{"compound": "Zr2Al4C5", "space_group": "R-3m", "system": "r2SCAN structure", "method": "r2SCAN+SOC", "G/A (ballistic) across (0001) [×10¹⁵ S/m²]": 0.0969, "G/A (ballistic) across (10-10) [×10¹⁵ S/m²]": 0.220, "G/A (ballistic) across (11-20) [×10¹⁵ S/m²]": 0.223, "G/A (ballistic) across (10-11) [×10¹⁵ S/m²]": 0.220}
{"compound": "SnHCl3···Al(CH3)2Cl product complex formed by gas-phase ligand exchange between SnCl4 and AlH(CH3)2", "system": "singlet", "method": "ωB97X-D3(BJ)", "entropy minus the summed entropies of the isolated reactants, all at 1 bar and 298 K [J/(mol K)]": -155.4, "r(Cl–Al) for the extra bond linking the two reactants [angstrom]": 2.41, "Mayer bond order for the additional inter-reactant Cl-Al bond": 0.46, "q_Hirshfeld (first reactant fragment) [e]": -0.05}
{"compound": "hydroxylated anatase TiO2(001), with 4.7 terminal OH per nm²", "system": "N atom (in C5H16NSi, which has no bond to the surface; bonded to H, 2 C and Si; donating an H bond to O) of reacted SiMe3(NMe2) (turned into C5H16NSi (with H from the slab, with no bond to the surface)), coverage 0.78 per nm²", "method": "PBEsol ΔSCF on r2SCAN+rVV10 geometries", "remark": "its lab check passed, but had no case like this; the real surface's full reconstruction is left out; other products may be lower", "N 1s core-electron binding energy (CEBE) from the adsorbate-free substrate's vacuum level on a scale anchored to one measured line [eV]": 406.63}
{"compound": "antipolar orthorhombic (Pbca) HfO2 with Sr on 3.12% of the cation sites and compensating vacancies on 1.56% of the O sites", "system": "clamped to the polar phase's (111) plane at -2% biaxial strain, in its own lowest orientation, one quasi-random Hf31SrO63 cell", "method": "LDA", "remark": "not checked against measurements", "film energy relative to the polar orthorhombic phase (Pca2_1) film [meV per formula unit]": -25.7}